Calculated properties

Q: What does GGA-PBEsol give for RbGeSbBr6 (space group P312) (+1% uniaxial strain along [0001])?
A: The strain energy per atom is 0.062 meV per atom and the σ (uniaxial, tension positive) is 0.053 GPa.

Task: estimate the r²SCAN result for the potassium lithium bismuth antimonide K₂Li₄BiSb (space group Pmm2) (-1.5% uniaxial strain along [001]).
Answer: strain energy per atom 0.251 meV per atom and σ (uniaxial, tension positive) -0.194 GPa

Q: What does PET-OMat-S (machine-learned potential) give for CaPd2Sn (space group R-3m) (+3% uniaxial strain along [1-100])?
A: The strain energy per atom is 6.204 meV per atom and the σ (uniaxial, tension positive) is 2.938 GPa.

Q: What does GGA-PBEsol give for Cs₅H₃F₂ (space group C2/m) (-1.2% biaxial strain in the (001) plane)?
A: The strain energy per atom is 0.789 meV per atom and the average in-plane stress (tensile positive) is -0.375 GPa.

Q: What does GFN1-xTB (tight binding) give for BeTe (space group F-43m) (+1.2% biaxial strain in the (110) plane)?
A: The strain energy per atom is 3.779 meV per atom and the average in-plane stress (tensile positive) is 2.329 GPa.

Q: What does r²SCAN give for BaSrCdAs2 (space group Cmc21) (-3% biaxial strain in the (001) plane)?
A: The strain energy per atom is 16.04 meV per atom and the average in-plane stress (tensile positive) is -2.870 GPa.

Task: estimate the EAM (force field) result for MgZr₃ intermetallic (space group I4/mmm) (+1.5% biaxial strain in the (001) plane, other dimensions held).
Answer: strain energy per atom 7.085 meV per atom and average in-plane stress (tensile positive) 3.155 GPa

Q: What does rigid-ion Morse (force field) give for ordered Mg₀.₂Zn₀.₈O (space group I4/mmm) (+1.5% biaxial strain in the (100) plane)?
A: The strain energy per atom is 4.684 meV per atom and the average in-plane stress (tensile positive) is 5.347 GPa.

Task: estimate the optPBE-vdW result for ordered Hf₀.₂₅Zr₀.₅Ti₀.₂₅O₂ (space group P-42m) (-1% biaxial strain in the (100) plane).
Answer: strain energy per atom 3.005 meV per atom and average in-plane stress (tensile positive) -4.154 GPa

Q: What does PET-MAD-S 1.6 (machine-learned potential) give for L12-ordered Au₃Cu (+1% biaxial strain in the (110) plane)?
A: The strain energy per atom is 1.317 meV per atom and the average in-plane stress (tensile positive) is 1.336 GPa.

Q: What does r²SCAN give for Si₇C (space group P-4m2) (+1% biaxial strain in the (001) plane)?
A: The strain energy per atom is 2.242 meV per atom and the average in-plane stress (tensile positive) is 2.045 GPa.

Task: estimate the MACE-MPA-0 (machine-learned potential) result for V₂TiSiC₄ (space group P3m1) (+2.25% uniaxial strain along [0001]).
Answer: strain energy per atom 3.311 meV per atom and σ (uniaxial, tension positive) 4.142 GPa

Task: estimate the PET-OMat-S (machine-learned potential) result for Zr₂TiAu intermetallic (space group P4/mmm) (+1.6% biaxial strain in the (100) plane, other dimensions held).
Answer: strain energy per atom 7.718 meV per atom and average in-plane stress (tensile positive) 3.727 GPa

Task: estimate the PET-OMAD-S (machine-learned potential) result for ordered In₀.₅Al₁.₅NAs (space group P3m1) (+1% biaxial strain in the (11-20) plane).
Answer: strain energy per atom 1.459 meV per atom and average in-plane stress (tensile positive) 1.319 GPa

Q: What does r²SCAN give for the strontium tin oxide SrSnO₃ (space group Imma) (+2.25% shear strain between [010] and [100])?
A: The strain energy per atom is 1.172 meV per atom and the τ_shear is 1.313 GPa.

Q: What does r2SCAN+D3(BJ)-ATM give for Ag₂GaBSSe₃ (space group P1) (+2% biaxial strain in the (001) plane)?
A: The strain energy per atom is 3.279 meV per atom and the average in-plane stress (tensile positive) is 1.251 GPa.

Task: estimate the PBEsol+D3(BJ) result for Ga3P2As (space group P3m1) (+1.5% biaxial strain in the (0001) plane).
Answer: strain energy per atom 5.386 meV per atom and average in-plane stress (tensile positive) 2.715 GPa

Q: What does r2SCAN+D3(BJ)+SOC give for ordered Sc₀.₃₇₅In₀.₃₇₅Ga₀.₂₅N (space group P2/m) (+2.4% biaxial strain in the (010) plane, other dimensions held)?
A: The strain energy per atom is 19.04 meV per atom and the average in-plane stress (tensile positive) is 10.63 GPa.

Q: What does r²SCAN give for zinc-blende GaN (space group F-43m) (+4.5% shear strain between [110] and [001])?
A: The strain energy per atom is 11.60 meV per atom and the τ_shear is 7.259 GPa.

Task: estimate the rigid-ion Morse (force field) result for ZrGeO₄ (space group Cmmm) (-2.25% biaxial strain in the (010) plane).
Answer: strain energy per atom 28.22 meV per atom and average in-plane stress (tensile positive) -19.17 GPa

Task: estimate the r²SCAN result for ordered AlAs₀.₆Sb₀.₄ (space group Imm2) (+3% biaxial strain in the (001) plane).
Answer: strain energy per atom 14.06 meV per atom and average in-plane stress (tensile positive) 2.866 GPa

Q: What does PET-MAD-S 1.6 (machine-learned potential) give for ordered PbGe₀.₂₅Sn₀.₇₅ (space group Cmm2) (+3.6% uniaxial strain along [001], other dimensions held)?
A: The strain energy per atom is 7.548 meV per atom and the σ (uniaxial, tension positive) is 1.783 GPa.

Task: estimate the r²SCAN result for Y2ScInN4 (space group Cmmm) (-2% uniaxial strain along [010]).
Answer: strain energy per atom 4.386 meV per atom and σ (uniaxial, tension positive) -5.230 GPa

Task: estimate the r²SCAN result for ordered RbAgSe₀.₅Te₀.₅ (space group P-6m2) (-3% biaxial strain in the (10-10) plane, other dimensions held).
Answer: strain energy per atom 12.26 meV per atom and average in-plane stress (tensile positive) -2.186 GPa